Calculated properties

the Si-Si bond-breaking attack of OH⁻(aq) on the Si(SiH3)(OH)2-SiH3 cluster model of silicon (associative attack at 1 molar etchant, with 2 more water molecules included explicitly) was studied in DLPNO-CCSD(T)/CBS//B3LYP-D4 plus ωB97M-V/SMD solvation (remark: this method missed its lab check), where its activation free energy at 25 °C (largest rise from the reactants or any earlier minimum) equals 52.6 kJ/mol and its per-bond log10 TST rate (rate in s⁻¹) for 1 M etchant at T = 25 °C equals 3.6.
Within rev-vdW-DF2, the band of the O-H stretch of hydrogen-bonded OH bonded to Si (one mode per cell) at the reacting site after the step O-MoOCl3* + NH3 → O-MoOCl2(NH2)* + HCl (earlier: MoOCl4 binds at O-H and loses Cl as HCl) on hydroxylated α-cristobalite SiO2(101) (single silanols, 4.9 OH/nm²) (1.6 nm² surface cell) (remark: the product may have lower forms) is found to have an average length of the stretching bonds of 0.990 angstrom.
the gas-phase ligand exchange TiCpCl3 + Al(CH3)3 → Ti(CH3)Cl3 + Al(CH3)2Cp was studied in transition-state theory with Eckart tunneling on ωB97M-V//ωB97X-D3(BJ) (remark: not checked against measurements; a lower saddle may exist), where its log10(k_∞/k_coll) at 100 °C equals -30.4, its log10(k_∞/k_coll) at 200 °C equals -25.5, its log10(k_∞/k_coll) at 300 °C equals -22.3 and its log10(k_∞/k_coll) at 400 °C equals -20.0.
N_O point defect close to the interface of amorphous HfO2 on amorphous InGaZn4O7 (within a-HfO2, 5.5 Å beyond interface 2, first shell of 4 Hf) was studied in HSE06 (remark: one site in one model; includes a wider rearrangement of the stack; not converged with the cell's size; this method missed its lab check), where its E(+5/+4) − E_V, with E_V of amorphous InGaZn4O7 equals 2.33 eV, its trap depth below the conduction band of amorphous InGaZn4O7, +5/+4 transition equals 0.14 eV, its E(+5/+4) − E_V, with E_V of amorphous HfO2 equals 2.19 eV, its trap depth below the conduction band of amorphous HfO2, +5/+4 transition equals 3.36 eV, its E(+4/-1) − E_V, with E_V of amorphous InGaZn4O7 equals 2.37 eV and its trap depth below the conduction band of amorphous InGaZn4O7, +4/-1 transition equals 0.11 eV.
The reaction Si-OH + HBr → Si-Br + H2O of one molecule with one Si-OH bond in amorphous SiO2 with one OH group to six Si (modelled as Si36O75H6) (at one 1.62 Å bond picked for a low transition state, with the attacked Si bonded to 4 O, and the leaving O to 1 H and 1 Si at an angle of 124° to the bond) was studied in PBE0-D3(BJ) on r²SCAN+rVV10 geometries (remark: the same calculation in r2SCAN+rVV10 missed its lab check on reaction energies; the glass is a bond-switching model), where its energy change on reaction (starting from the free gas and the empty glass, by-product lost to the gas phase, negative if energetically favoured) equals 0.05 eV.
Within HSE06 ΔSCF, an O atom (bonded to 3 Zr at 2.00 to 2.21 Å; 4.8 Å from the defect's centre; 2.4 Å into the amorphous ZrO2 from the interface) at interstitial H (charge -1; 4.0 Å into the amorphous ZrO2 from the interface) in a stack of a-ZrO2/a-Al2O3 stack (remark: atoms' shifts narrowly missed their lab check; one small model of the interface; includes a wider rearrangement of the stack) is found to have a ΔBE(O 1s) vs. the interior mean of defect-free amorphous ZrO2 of 0.06 eV.
Within rev-vdW-DF2, MoO2Br2 on N(CH3)2-covered, Si-terminated Mo3Si(110) (N(CH3)2 coverage 3.7 nm⁻²) (supercell area of 1.35 nm²) (remark: the layer rearranges into a higher form than its reference, and a lower one may exist; the search may have missed a lower arrangement of the layer) is found to have a q_Bader(ads) of -2.64 e, a Δφ on adsorption of 0.66 eV and an upper end of the adsorbate's harmonic vibrational spectrum of 629 cm^-1.
the reaction TiCp2* → Ti(Cp)* + (Cp)* on Si-terminated C49-TiSi2(021) (axes a < c < b) was studied in rev-vdW-DF2, where its Ti-C separation at the saddle point for the dissociating bond equals 3.23 angstrom, its imaginary frequency of the transition state (magnitude, rigid slab) equals 104 cm^-1, its net Bader charge of the adsorbate at the transition state equals 0.25 e and its zero-point vibrational energy correction to the forward reaction barrier equals -0.06 eV.
Within r²SCAN+rVV10, tetragonal (P42/nmc) ZrO2 with Ga on 6.25% of the cation sites and compensating vacancies on 1.56% of the O sites (clamped to the polar phase's (001) plane at +1% biaxial strain, in its own lowest orientation, one quasi-random Zr30Ga2O63 cell) (remark: this method missed its lab check) is found to have an energy above the polar Pca2_1 film of 2.7 meV per formula unit.
Within harmonic transition-state theory on r²SCAN+rVV10//rev-vdW-DF2, the reaction Ru(C2H5)Cp(CO)2* → Ru(C2H4)Cp(CO)2* + H* on Ru(10-15) precovered with 1.8 (Cp) per nm² (supercell area of 1.69 nm²) (remark: the same calculation in rev-vdW-DF2 missed its lab check on clean surfaces' barriers; the barrier may be far too high, as the path may not begin at the reactant's lowest pose; may be too fast, as any rise to the separated fragments isn't counted) is found to have a log10 of the forward rate constant in s⁻¹ at 200 °C of 2.7, a log10 of the forward rate constant in s⁻¹ at 300 °C of 4.4, a log10 of the forward rate constant in s⁻¹ at 400 °C of 5.6 and a log10 of the reactive sticking probability at 300 °C, assuming no blocking by the layer of 0.0.
ZnTe (F-43m) with In on 3.12% of the Zn sites (5.6×10²⁰ cm⁻³) (periodic array of neutral dopants, at the undoped r2SCAN+rVV10 lattice, no spin-orbit coupling) was studied in LAK on r²SCAN geometries (remark: not checked against measurements), where its L-valley energy relative to the conduction band minimum in the undoped host equals 0.255 eV.
Within r2SCAN, Li on Zn's site next to Si on Zn's site in wurtzite ZnO (space group P63mc) (charge +1, Cs symmetry, local vibrational mode: the 2nd highest of 8 found about its light atoms, mainly a stretch of O-Si) (remark: further local modes may be missing) is found to have a proportion of the vibrational mode's kinetic energy localised on the silicon of the defect of 0.44, a fraction of the mode's kinetic energy on one O atom 1.66 Å from the defect Si atom of 0.36, a kinetic energy distribution (KED) fraction for the more strongly contributing of 2 O atoms located 1.67 Å from the defect Si of 0.09, a proportion of the vibrational mode's kinetic energy carried by an O neighbour 1.67 Å away from the Si of the defect (lesser share of 2 such neighbours) of 0.05, a fraction of the mode's kinetic energy on one O atom 1.64 Å from the defect Si atom of 0.02 and an inclination to the c axis of the motion of the silicon atom in the defect of 82 °.
Ni(EtCp)2 adsorbed on Al-terminated NiAl(100) was studied in optB88-vdW//rev-vdW-DF2 (remark: the same calculation in rev-vdW-DF2 missed its lab check on binding energies), where its free energy of adsorption with harmonic vibrational contributions at 200 °C and 10 Pa equals -0.84 eV, its free energy of adsorption with harmonic vibrational contributions at 300 °C and 10 Pa equals -0.51 eV and its free energy of adsorption with harmonic vibrational contributions at 400 °C and 10 Pa equals -0.19 eV.
Within r2SCAN, Bi(Se) in cubic ordered ZnSe0.25S0.75 (space group No. 215) (ordered alloy) (remark: this charge state isn't settled) is found to have a nearest-neighbour Bi–S distance, charge state +5 of 2.56 angstrom, a bismuth displacement from the lattice site in the +5 charge state of 1.81 angstrom, a nearest-neighbour Bi–Zn distance, charge state +2 of 2.84 angstrom and a bismuth displacement from the lattice site in the +2 charge state of 0.02 angstrom.
H interstitial near the Si(001) interface with Al2O3 (0.8 Å into the Si from interface 1, the upper (001) face of Si against Al2O3, bonded to 1 O at charge +1, bonded to 1 Si at charge -1) was studied in TASK (remark: one site in one model; its rebonding leaves an atom further out short of a bond; its depth differs with its charge; the same calculation in HSE06 missed its lab check), where its spacing of the (q/q−1) and (q+1/q) charge transition levels, U_eff = ε(q/q−1) − ε(q+1/q), at q = 0 equals -1.00 eV.
Within r²SCAN + T-matrix and Boltzmann transport, Se(C) in diamond (carbon) (q = +1, 1 unpaired spin, defect density 1e20 cm⁻³, without phonon-carrier scattering) (remark: this method missed its lab check on dopants that give free carriers; leaves out scattering by the defect's spin or reorientation) is found to have a ⟨τ_ph-def⁻¹⟩ at 4 THz (IFC perturbation only) of 3.5 ns⁻¹, a ⟨τ_ph-def⁻¹⟩ at 6 THz (IFC perturbation only) of 32 ns⁻¹, a ⟨τ_ph-def⁻¹⟩ at 8 THz (IFC perturbation only) of 240 ns⁻¹, a ⟨τ_ph-def⁻¹⟩ at 12 THz (IFC perturbation only) of 220 ns⁻¹, a ⟨τ_ph-def⁻¹⟩ at 16 THz (IFC perturbation only) of 110 ns⁻¹ and a ⟨τ_ph-def⁻¹⟩ at 24 THz (IFC perturbation only) of 94 ns⁻¹.
The reaction Zn-O + H2 → Zn-H + H-O of one molecule with one Zn-O bond in InGaZnO4 (amorphous) (attack at Zn in 5-fold O coordination, breaking a typical 2.05 Å bond to O, which has 2 In and 2 Zn nearest neighbors and bond angles of 94°, 101° and 118° with that bond) was studied in transition-state theory on r²SCAN+rVV10 (remark: not checked against measurements; a learned potential made the glass; may be several orders of magnitude too high; the search is unsure in glasses with a metal; reducing the cations instead may be far more favourable; rough, as the saddle's unstable mode wasn't resolved; no tunnelling or back reaction), where its log10 of the rate constant in s⁻¹ from the pre-reaction complex at 25 °C equals 5.8 and its log10 of the number of reactions per bond per second at 25 °C when equilibrated with the gas at 1 bar equals -22.9.
Within TASK, F on N's site with added H near the interface of Si3N4 on the polar faces of GaN (Ga-face GaN(0001)/Si3N4, interface no. 1, 1.2 Å on the GaN side) (remark: one site in one model; its depth differs with its charge; the same calculation in HSE06 missed its lab check) is found to have an E_t − E_v (+3/+1), GaN of 1.66 eV.
Within r2SCAN, diffusion of the interstitial H in bulk tetragonal WSi2 (remark: this method missed its lab check) is found to have a migration energy of 0.31 eV.
Within r²SCAN ΔSCF on r²SCAN+rVV10 geometries, a C atom (in C2H5S; bonded to 3 H and C) of reacted EtSH (split into C2H5S (on La) and H (on O)) on clean h-La2O3(0001) surface (θ = 0.83 nm⁻²) (remark: its lab check passed, but had no case like this; other products may be lower; a little less sure, as it converged slowly) is found to have an E_B(C 1s) (adsorbate-free surface E_vac = 0, calibrated to one experimental line) of 289.46 eV.
Ag(Si) in zinc-blende silicon carbide (3C polytype, charge +1, spin 1, about C3v symmetry, nucleus: C with 3 Si at 1.85 to 1.88 Å and 1 Ag at 2.13 Å, with the most spin, mean of 3 alike) was studied in r²SCAN on HSE06 geometries (remark: in a test radical the isotropic part was over 25% off the all-electron value), where its ¹³C Fermi contact term a equals 31.8 MHz and its dipolar ¹³C hyperfine coupling constant T (A∥ = a_iso + 2T) equals 18.6 MHz.
Within DD-r²SCAN, H(i)-C(N) in β-silicon nitride (N sublattice position coordinated by 3 Si atoms, mean separation 1.74 Å, total spin magnetization 1 μB (charge state -1), 0 μB (charge state -2), metastable state of the -1 defect) (remark: one charge is never the lowest (negative U); the pair isn't bound at some charges; such values missed their lab check) is found to have a vertical photoionization energy for electron emission from charge state -2 of 4.62 eV and a photon energy of vertical emission on hole capture at charge -2, if radiative of 2.33 eV.
the reaction Rh(C2H4)2(acac)* → Rh(CH3C(O)CHC(CH2)O)(C2H4)2* + H* on Rh(211) precovered with 4.5 Si per nm² (1.78 nm² cell, acac: acetylacetonate) was studied in harmonic transition-state theory on RPBE//rev-vdW-DF2 (remark: may be too fast, as any rise to the separated fragments isn't counted), where its log10 of the forward rate constant in s⁻¹ at 200 °C equals 6.7, its log10 of the forward rate constant in s⁻¹ at 300 °C equals 7.8, its log10 of the forward rate constant in s⁻¹ at 400 °C equals 8.6 and its common logarithm of the reaction probability per molecule striking the surface from the gas at 300 °C equals -14.2.
Within r2SCAN, an O-vacancy defect with NH added, near the a-SiO2/a-InGaZnO4 heterointerface (in the amorphous InGaZnO4, 2.2 Å away from interface 1) (remark: one site in one model; the passivant doesn't stay bonded at the defect; this method missed its lab check) is found to have an equilibrium O-H bond length, charge state +6 of 0.998 angstrom, a harmonic O–H stretching wavenumber in charge state +6 of 3075 cm^-1, an anharmonically corrected O-H stretching frequency, q = +6 of 2701 cm^-1, a harmonic O–D stretching frequency, charge state +6 of 2239 cm^-1 and an O-D local vibrational mode (LVM) frequency with anharmonic correction, charge state +6 of 2045 cm^-1.
V(Ge)-N(Ge) in diamond-cubic germanium (space group No. 227) (expt. lattice, Q = 0, spin state S = 1/2, point symmetry ≈ Cs) was studied in PBEsol on HSE06 geometries (remark: probably depends on the cell's size; sensitive to the k-mesh), where its total spin population on the Ge atoms equals 1.00 electrons and its total spin population on the N atoms equals 0.00 electrons.
Vacancy-mediated Cd diffusion in cubic Ru-Ti compound RuTi (space group No. 221) (at a Ru lattice site with a paired Ru vacancy, rich limits bounded by the pure elements or by spontaneously forming vacancies, no competing compounds included) was studied in RPBE on r²SCAN geometries (remark: the same calculation in r2SCAN missed its lab check; an upper bound; diffusion in real samples may be far faster), where its E_a for diffusion, equilibrium c_v, Ru-rich equals 6.19 eV and its E_a for diffusion, equilibrium c_v, Ti-rich equals 4.70 eV.
Si-doped, O-deficient polar orthorhombic Pca2_1 Hf0.5Zr0.5O2 with Si on 6.25% of cation sites and uncompensated vacancies on 1.56% of O sites (zero pressure, single Hf15Zr15Si2O63 SQS realization, uniform (no nucleation or domain walls) switching via Pbcm with through-plane O displacement past the cations) was studied in HSE06 on r²SCAN+rVV10 geometries, where its calculated band gap E_g (at the transition state) equals 3.71 eV.
Within rev-vdW-DF2 on r²SCAN+rVV10 geometries, the reaction Si-O + H2 → Si-H + H-O of one molecule with one Si-O bond in amorphous La2Si2O7 (at one 1.64 Å bond picked for a low product, with the attacked Si bonded to 4 O, and the leaving O to 1 Si and 2 La at angles of 96° and 108° to the bond) (remark: barely checked against measurements; a learned potential made the glass; other bonds change too; probably about 0.2 eV too low, to judge by coupled cluster on molecules; the search is unsure in glasses with a metal; the highest of 3 saddles; a higher saddle may lie on the way) is found to have a TS energy (relative to the isolated molecule and bare glass) of 1.47 eV.
Within r²SCAN on HSE06 geometries, Rh(Ti) in rutile titania (space group No. 136) (charge +2, spin 3/2, about C2 symmetry, nucleus: O with 1 Rh at 1.95 Å and 2 Ti at 1.96 to 1.99 Å, 1.95 Å from the atom with the most spin, mean of 2 alike) (remark: the ground state is unsure; in a test radical the isotropic part was over 25% off the all-electron value) is found to have an isotropic ¹⁷O HFCC of -5.02 MHz and a ¹⁷O anisotropic hfi parameter (A∥ − a)/2 of 3.95 MHz.
Within rev-vdW-DF2, hydrogen outdiffusion at the titanium (0001) surface (1.9 H atoms/nm², from the lowest-energy site at a depth of 2.15–4.3 Å to the lowest-energy site within 2.15 Å below the surface) (remark: this method missed its lab check; magnetic, but relaxed without spin) is found to have an overall barrier height excluding zero-point energy of 0.51 eV, a zero-point vibrational energy (ZPVE) correction to the barrier height of 0 eV and an attempt frequency at 300 °C of 9.3e+12 s⁻¹.
Within r²SCAN+rVV10, HfO2 + 3.12 at.% Ca + 6.25 at.% Ta (cation basis), orthorhombic Pbca, antipolar (zero external stress, random alloy modelled by one Hf29Ta2CaO64 SQS) is found to have a Q_Bader(Ta), mean of 3.04 e, a Q_Bader(Hf), mean of 2.73 e, a Q_Bader(Ca), mean of 1.58 e and a Q_Bader(O), mean of -1.36 e.
Be on Al's site next to a vacancy of N in wurtzite AlN (space group P63mc) (net spin 1 μB at charge +1 and 0 μB at charge 0) was studied in HSE06 (remark: such values missed their lab check), where its spectral width of the emission at T = 0 K (e⁻ capture, initial q = +1) equals 0.57 eV.